We ran r2SCAN+rVV10 on monoclinic NaSbS2 (space group C2/c) and found that its conduction-band effective mass is 0.39 m_0.

When rhombohedral KSbS2 (space group R-3m) is calculated with r2SCAN+rVV10, the conduction-band effective mass is 0.29 m_0.

We ran r2SCAN+D4 on HfNCl (space group R-3m) and found that its conduction-band effective mass is 0.89 m_0.